Calculated properties

Q: What does HSE06 give for Na3LiBa4Te4F4 in P-42m?
A: The calculated band-gap energy (incl. SOC) is 3.29 eV.

Task: estimate the HSE06 result for Ba7SrPb6Ti2O24 in Cm.
Answer: calculated band-gap energy (incl. SOC) 1.52 eV, crystallographic density D_x 7.80 g/cc and ΔE vs. competing phases 15 meV atom⁻¹